compound & symmetry & case & functional & remark & magnetic moment [μB per atom] & experiment \\
\hline
Fe$_{2}$Co$_{4}$InAl & R$\bar{3}$m & +1.2% biaxial strain in the (0001) plane & PBEsol & - & 1.25 & - \\
HfVS$_{4}$ & - & free-standing 2D crystal & HSE06 & - & 0.17 & - \\
half-Heusler IrMnSb & - & -2.4% uniaxial strain along [001] & revPBE & - & 1.02 & unstrained IrMnSb (C1_b half-Heusler, F-43m): saturation moment per atom 1.27 μB \\
Ag2CoSn & Fm-3m & - & PBE & - & 0.36 & - \\
NbCo$_{2}$ & P6$_{3}$/mmc & - & PBE & - & 0.40 & - \\
CrNb$_{2}$CN$_{2}$ & Imm2 & - & PBEsol & - & 0.29 & - \\
Rb$_{3}$MnF$_{7}$ & P4/mbm & - & PBE+U & - & 0.27 & - \\
CaRuO$_{2}$Se & P4/mmm & at 15 GPa & PW91 & doubtful & 0.00 & - \\
CrSe & P6$_{3}$/mmc & - & r2SCAN & not the ground state & 1.91 & - \\
L12 MnPt$_{3}$ & - & spins alternating (110) planes & PBEsol & - & 0.00 & MnPt3 (Cu3Au type, Pm-3m): saturation moment per atom 1.03 μB (77 K) \\
TiV3O6 & R3 & +0.5% biaxial strain in the (0001) plane & r2SCAN & - & 0.15 & - \\
MnB2 & P6/mmm & +1.6% biaxial strain in the (0001) plane, other dimensions held & PBE & - & 0.00 & unstrained MnB2 (AlB2 type, P6/mmm): saturation moment per atom 0.0833 μB (bulk magnetic measurements) \\
V$_{2}$ReOsO$_{8}$ & P2$_{1}$/m & - & r2SCAN & - & 0.25 & - \\
Fe$_{3}$GaB & Pm$\bar{3}$m & spins ferromagnetic & PW91 & - & 0.84 & - \\
Cu3Co & Cmmm & - & PBE & - & 0.35 & - \\
MgCoO$_{2}$ & R$\bar{3}$m & at 6 GPa & r2SCAN & - & 0.75 & - \\